First-principles data

YNb2Fe2 (I4/mmm), neutral Fe vacancy, 25-atom cell; r²SCAN (remark: doubtful); average outward displacement of the defect's nearest neighbors: -0.357 Å; maximum displacement of a host atom from its unrelaxed position: 1.067 Å
YIn₃N₄ (yttrium indium nitride) (No. 221), neutral N-site vacancy (next to 6 In), calculated in a cell of 32 atoms; r²SCAN; average outward displacement of the defect's nearest neighbors: 0.037 Å; maximum displacement of a host atom from its unrelaxed position: 0.037 Å
Zr₂Sn₃S₁₀ (zirconium tin sulfide) (No. 164), neutral Sn-site vacancy (site 2 of 2), calculated in a cell of 45 atoms; r²SCAN+D3(BJ); average outward displacement of the defect's nearest neighbors: -0.230 Å; maximum displacement of a host atom from its unrelaxed position: 1.922 Å
intermetallic Sc₄AgZnGa₂ (No. 166), neutral Sc on the Ga site, calculated in a cell of 32 atoms; r²SCAN; average outward displacement of the defect's nearest neighbors: 0.110 Å; maximum displacement of a host atom from its unrelaxed position: 0.201 Å
intermetallic SrAu₆Ga₂ (No. 12), neutral Au-site vacancy (9-fold site), calculated in a cell of 36 atoms; r²SCAN; average outward displacement of the defect's nearest neighbors: -0.044 Å; maximum displacement of a host atom from its unrelaxed position: 0.427 Å
In₈PAs₆Sb (No. 8), neutral In on the As site (site 3 of 6), calculated in a cell of 32 atoms; r²SCAN; average outward displacement of the defect's nearest neighbors: 0.113 Å; maximum displacement of a host atom from its unrelaxed position: 0.258 Å
Mg₂Sc₃GaO₈ (magnesium scandium gallium oxide) (No. 8), neutral Sc-site vacancy (site 3 of 3), calculated in a cell of 28 atoms; r²SCAN; average outward displacement of the defect's nearest neighbors: 0.251 Å; maximum displacement of a host atom from its unrelaxed position: 0.376 Å
Ti₃VC₂N₂ (No. 123), neutral vanadium-site vacancy, calculated in a cell of 32 atoms; r²SCAN; average outward displacement of the defect's nearest neighbors: 0.076 Å; maximum displacement of a host atom from its unrelaxed position: 0.080 Å
In₆AlAs₂Sb₅ (No. 8), neutral In-site vacancy (site 5 of 6), calculated in a cell of 42 atoms; r²SCAN; average outward displacement of the defect's nearest neighbors: -0.667 Å; maximum displacement of a host atom from its unrelaxed position: 2.448 Å
intermetallic Au₄Ag₇ (No. 187), neutral Au-site vacancy (10-fold site), calculated in a cell of 33 atoms; r²SCAN; average outward displacement of the defect's nearest neighbors: -0.168 Å; maximum displacement of a host atom from its unrelaxed position: 0.622 Å
Ti₂W₂C₃ (titanium tungsten carbide) (No. 160), neutral W on the Ti site (6-fold site), calculated in a cell of 28 atoms; r²SCAN; average outward displacement of the defect's nearest neighbors: -0.011 Å; maximum displacement of a host atom from its unrelaxed position: 0.047 Å
VNbW₂O₁₀ (vanadium niobium tungsten oxide) (No. 99), neutral O-site vacancy (next to 1 Nb and 1 W), calculated in a cell of 28 atoms; r²SCAN; average outward displacement of the defect's nearest neighbors: -0.173 Å; maximum displacement of a host atom from its unrelaxed position: 0.808 Å
MgHg₃Te₄ (magnesium mercury telluride) (No. 31), neutral Mg-site vacancy, calculated in a cell of 32 atoms; r²SCAN; average outward displacement of the defect's nearest neighbors: -0.238 Å; maximum displacement of a host atom from its unrelaxed position: 0.271 Å
NaMnCl3 (R-3), neutral Cl vacancy, 30-atom cell; GGA-PBEsol; average outward displacement of the defect's nearest neighbors: 0.298 Å; maximum displacement of a host atom from its unrelaxed position: 0.506 Å
intermetallic Ta₂Nb₂Mn (No. 139), neutral Ta-site vacancy, calculated in a cell of 25 atoms; r²SCAN; average outward displacement of the defect's nearest neighbors: -0.009 Å; maximum displacement of a host atom from its unrelaxed position: 0.170 Å
Zr₃TiN₄ (zirconium titanium nitride) (No. 2), neutral Ti-site vacancy, calculated in a cell of 32 atoms; r²SCAN; average outward displacement of the defect's nearest neighbors: 0.140 Å; maximum displacement of a host atom from its unrelaxed position: 0.149 Å
ZnCr₂Te₄ (zinc chromium telluride) (No. 227), neutral Zn-site vacancy, calculated in a cell of 28 atoms; r²SCAN; average outward displacement of the defect's nearest neighbors: -0.030 Å; maximum displacement of a host atom from its unrelaxed position: 0.055 Å
Zn₂SeTe (No. 25), neutral Te on the Zn site (next to 4 Te), calculated in a cell of 24 atoms; r²SCAN; average outward displacement of the defect's nearest neighbors: 0.313 Å; maximum displacement of a host atom from its unrelaxed position: 0.598 Å
CaHfCu4Al2 (P-6m2), neutral Ca-on-Hf antisite, 32-atom cell; r²SCAN; average outward displacement of the defect's nearest neighbors: 0.068 Å; maximum displacement of a host atom from its unrelaxed position: 0.129 Å
PbSnSSe (Cm), neutral Se vacancy (site 2 of 2), 36-atom cell; r²SCAN; average outward displacement of the defect's nearest neighbors: -0.134 Å; maximum displacement of a host atom from its unrelaxed position: 0.710 Å
HfZr₂N₃ (hafnium zirconium nitride) (No. 187), neutral N-site vacancy (site 3 of 3), calculated in a cell of 48 atoms; r²SCAN; average outward displacement of the defect's nearest neighbors: 0.034 Å; maximum displacement of a host atom from its unrelaxed position: 0.076 Å
intermetallic MnFe₁₁Pt₂Pd₂ (No. 38), neutral Fe-site vacancy (site 5 of 7), calculated in a cell of 32 atoms; GGA-PBEsol; average outward displacement of the defect's nearest neighbors: -0.033 Å; maximum displacement of a host atom from its unrelaxed position: 0.181 Å
Na₂ScCrSe₄ (sodium scandium chromium selenide) (No. 10), neutral Na-site vacancy (site 1 of 2), calculated in a cell of 32 atoms; r²SCAN; average outward displacement of the defect's nearest neighbors: 0.018 Å; maximum displacement of a host atom from its unrelaxed position: 0.084 Å
GeSi₂ (No. 115), neutral Ge on the Si site (site 4 of 5), calculated in a cell of 48 atoms; r²SCAN; average outward displacement of the defect's nearest neighbors: 0.032 Å; maximum displacement of a host atom from its unrelaxed position: 0.032 Å
intermetallic SrMg₂Au₄Al (No. 166), neutral Al on the Au site (13-fold site), calculated in a cell of 32 atoms; r²SCAN; average outward displacement of the defect's nearest neighbors: -0.015 Å; maximum displacement of a host atom from its unrelaxed position: 0.147 Å
HfZrSe₂Te₂ (No. 164), neutral Hf on the Zr site, calculated in a cell of 48 atoms; r²SCAN+D3(BJ); average outward displacement of the defect's nearest neighbors: -0.020 Å; maximum displacement of a host atom from its unrelaxed position: 0.031 Å
Cu₂RhSe₄ (copper rhodium selenide) (No. 10), neutral Se-site vacancy (next to 2 Cu, 1 Rh and 1 Se), calculated in a cell of 28 atoms; r²SCAN; average outward displacement of the defect's nearest neighbors: 0.101 Å; maximum displacement of a host atom from its unrelaxed position: 0.337 Å
Pb₄SeTe₃ (No. 12), neutral Te-site vacancy (site 1 of 3), calculated in a cell of 48 atoms; r²SCAN; average outward displacement of the defect's nearest neighbors: -0.147 Å; maximum displacement of a host atom from its unrelaxed position: 0.415 Å
intermetallic TiAuAl₂ (No. 123), neutral Ti-site vacancy, calculated in a cell of 32 atoms; r²SCAN; average outward displacement of the defect's nearest neighbors: -0.056 Å; maximum displacement of a host atom from its unrelaxed position: 0.084 Å
LaYSeS (No. 160), neutral Y-site vacancy, calculated in a cell of 28 atoms; r²SCAN; average outward displacement of the defect's nearest neighbors: 0.052 Å; maximum displacement of a host atom from its unrelaxed position: 0.106 Å
YZnGa2 (P4/mmm), neutral Zn-on-Ga antisite, 32-atom cell; r²SCAN; average outward displacement of the defect's nearest neighbors: -0.023 Å; maximum displacement of a host atom from its unrelaxed position: 0.065 Å
MnFePtNi (Imm2), neutral Ni-on-Mn antisite, 32-atom cell; GGA-PBEsol; average outward displacement of the defect's nearest neighbors: -0.007 Å; maximum displacement of a host atom from its unrelaxed position: 0.035 Å